Computed values

PBEsol ΔSCF on r2SCAN+rVV10 geometries gives a surface Ni atom (bonded to 6 Al and 4 Ni, and to P of the adsorbate; 0.1 Å above the adsorbate-free surface's top heavy atom) beside intact adsorbed PCl3 on bare NiAl(110) (coverage 1.08 per nm²) (remark: its lab check passed, but had no case like this; at best metastable, as a reacted form is lower) a core-level Ni 2p3/2 binding energy (from the Fermi level, calibrated to one measured line) of 853.27 eV and a core-level Ni 2p3/2 binding-energy shift (relative to the substrate's own line) of 0.40 eV.
RPBE ΔSCF on r2SCAN+rVV10 geometries predicts that a surface Ni atom (bonded to 4 Si, and to Cl and Zr of the adsorbate; level with the adsorbate-free surface's top heavy atom; one of 2 alike) beside intact adsorbed ZrCl4 on clean (010) face of orthorhombic NiSi (Pnma, shortest axis b) (surface coverage 0.89 nm⁻²) (remark: its lab check passed, but had no case like this; the thin slab distorts; the surface is metastable, as it has a lower form; its calibration, in a metal, may not carry over; a bond of the surface opens) has a core-level Ni 2p3/2 binding energy (from the Fermi level, calibrated to one measured line) of 852.73 eV.